Computed values

The reaction PH2* → PH* + H* (decomposition of an adsorbed fragment; the group's H moves to a surface As atom that is three or more bonds from its site) at two bonded surface atoms (In-PH2 and As-H) on otherwise unpassivated InAs(110) surface (1.57 nm² simulation cell) was studied in r2SCAN+rVV10 (remark: the surface rearranged as it relaxed), where its net charge of the reacting In atom from Bader analysis of the transition state equals 0.82 e, its net charge of the reacting P atom from Bader analysis of the transition state equals 0.01 e and its net charge of the reacting H atom from Bader analysis of the transition state equals -0.03 e.

Within r2SCAN+rVV10, the ligand transfer F* + Zn(CH3)2 → CH3* + ZnF(CH3), which hands CH3 to a top In atom (originally bonded to 3 O and 3 F) on fluorinated bixbyite In2O3(111) with 3.4 F/nm² (in-plane supercell area: 1.78 nm2) is found to have a Bader charge of the reacting In atom in the activated complex of 1.82 e, a Bader charge of the reacting F atom in the activated complex of -0.81 e, a Bader charge of the reacting Zn atom in the activated complex of 1.00 e and a Bader charge of the reacting C atom in the activated complex of -0.48 e.

The reaction SiH4(g) → SiH3* + H* (dissociative adsorption; SiH3 goes to the P atom and H to the In atom) at two top atoms that face each other across a trough (bare In and bare P) on bare InP(110) (computational cell spanning 1.47 nm^2) was studied in r2SCAN+rVV10 (remark: charges from the smooth valence density), where its atoms-in-molecules (Bader) charge on the reacting indium in the activated complex equals 0.94 e, its atoms-in-molecules (Bader) charge on the reacting phosphorus in the activated complex equals -1.10 e, its atoms-in-molecules (Bader) charge on the reacting silicon in the activated complex equals 2.43 e and its atoms-in-molecules (Bader) charge on the reacting hydrogen in the activated complex equals -0.43 e.